Task: estimate the rev-vdW-DF2 result for AlH3(N(CH3)3) adsorbed on Ru(0001) precovered with 5.9 Cl per nm² (1.02 nm² cell).
Answer: net Bader charge on the adsorbate 0.88 e, work function change on adsorption -1.59 eV and highest harmonic wavenumber of the adsorbate 3055 cm-1

Q: What does rev-vdW-DF2 give for SiH3 on the (111) face of rhodium precovered by N,N′-dimethylacetamidinate at 2.5 per nm² (1.57 nm² cell, Me-amd: N,N'-dimethylacetamidinate) (remark: a bond is so stretched that an adsorbate may be little more than its pieces)?
A: The net Bader charge on the adsorbate is 0.60 e, the work function change on adsorption is 0.01 eV and the highest harmonic wavenumber of the adsorbate is 2043 cm-1.

Q: What does rev-vdW-DF2 give for a single Ir atom adsorbed on Ir(211) with 3.7 preadsorbed O atoms per nm² (lateral cell area: 1.09 nm²)?
A: The net Bader charge on the adsorbate is 0.27 e, the work function change on adsorption is -0.22 eV and the highest harmonic wavenumber of the adsorbate is 172 cm-1.